Simulation summary

According to ωB97M-V/C-PCM//B3LYP-D4, Si–O bond scission in Si(OH)$_2$F-OSi(OH)$_3$, a molecular model of SiO$_2$, via acidic hydrolysis with H$_3$O⁺ in water (1 M etchant, 6 more waters treated explicitly, associative channel) (remark: this method missed its lab check; the change with temperature is unreliable; probably too high, as the hydronium must stay beside the bond) has a log10 of the Eyring rate constant per bond (s⁻¹) at 80 °C and 1 M etchant of 0.2 and a log10 of the Eyring rate constant per bond (s⁻¹) at 160 °C and 1 M etchant of 0.2.
According to RPBE on rescaled rev-vdW-DF2 geometries, out-diffusion of N at the ferromagnetically ordered Ni(111) surface (N_sub → N_ads between lowest-energy sites, starting depth ≤ 2.15 Å, weakest-bound of 2 adatoms per cell (4.2 nm⁻²), the rest coadsorbed) (remark: not checked against measurements; the saddle leads to a state with another adatom moved) has a zero-point-exclusive overall barrier height of 0.50 eV.
At the HSE06 ΔSCF on r2SCAN+rVV10 geometries level, an F atom (in C2F3O2; bonded to C; one of 3 alike) of the adsorbed product of the step OH* + CF3COOH → O2CCF3* + H2O on hydroxylated cubic bixbyite In$_2$O$_3$(111) (3.4 bridging OH/nm²) (coverage 0.56 × 10¹⁴ cm⁻²) (remark: not checked against measurements; the product may have lower forms) shows a F 1s XPS chemical shift referenced to the F atom bonded to C in the free CF$_3$COOH molecule of -1.62 eV.
At the PBE0-D3(BJ) on r2SCAN+rVV10 geometries level, the reaction Ge-Ge + H2O → Ge-OH + H-Ge of one molecule with one Ge-Ge bond in GeSe glass (for one 2.47 Å bond taken as typical, between an attacked Ge with 2 Se and 2 Ge nearest neighbours and a leaving Ge with 2 Se and 2 Ge at 91°, 102° and 151° to the bond) (remark: barely checked against measurements; a learned potential made the glass; probably about 0.2 eV too low, to judge by coupled cluster on molecules) shows a TS energy (relative to the isolated molecule and bare glass) of 2.03 eV and an activation energy relative to the molecule's lowest-energy state next to the bond of 2.51 eV.
According to r2SCAN+rVV10, a Pca2_1 Hf$_{0.5}$Zr$_{0.5}$O$_2$(001) ferroelectric capacitor with RuAl(110) top and bottom electrodes in short circuit (8 cation planes thick, ordered alloy, CsCl-type RuAl strained to fit the film, abrupt single-domain model, polarization counted from cubic fluorite, with 1 O added for each outermost cation at its top interface, polarized toward the top interface, at the interface that the polarization points away from) (remark: not checked against measurements) has an interfacial Zr–Al contact density (Zr in the film, Al in the electrode) of 2.5 per nm², a closest Zr(film)···Al(electrode) contact of 2.95 Å, an average length of interfacial contacts between Zr atoms of the film and Al atoms of the electrode of 2.97 Å, an interfacial Hf–Al contact density (Hf in the film, Al in the electrode) of 5.0 per nm², a closest Hf(film)···Al(electrode) contact of 3.09 Å and an average length of interfacial contacts between Hf atoms of the film and Al atoms of the electrode of 3.24 Å.
According to GGA-PBEsol, a 3-atom Mg cluster on bare GaAs(110) (unreacted with the surface) (remark: the same calculation in r2SCAN+rVV10 missed its lab check; may include a change of the surface itself; the flat form isn't level) has a relative energy of the upright or heaped isomer with respect to the flat-lying isomer of 1.59 eV.
According to rev-vdW-DF2//r2SCAN+rVV10, the reaction 1/2 Br2(g) → Br(surface) on initially bare Rh(111), after adsorbing 12.1 Br per nm² (0.75 nm² cell) (remark: r2SCAN+rVV10 missed its lab check; a rebuilt layer, which a real surface needn't reach; r2SCAN+rVV10's magnetism here may be an artefact) has an average reaction energy from zero to this coverage of -1.22 eV and an average ΔE of reaction over the coverage range from 8.0 per nm² to the present coverage of -0.43 eV.
At the r²SCAN level, the (Si$_\text{Zr}$–Si$_\text{Zr}$) defect complex in monoclinic ZrO$_2$ in No. 14 (charge 0, C1 symmetry, local vibrational mode: the 3rd highest of 3) (remark: its lab check passed, but had no case like this) shows a harmonic vibrational frequency of 859 cm⁻¹, a harmonic vibrational frequency (72-site supercell, single k-point) of 867 cm⁻¹ and a harmonic vibrational wavenumber with ³⁰Si substituted for ²⁸Si at both Si atoms of the defect of 856 cm⁻¹.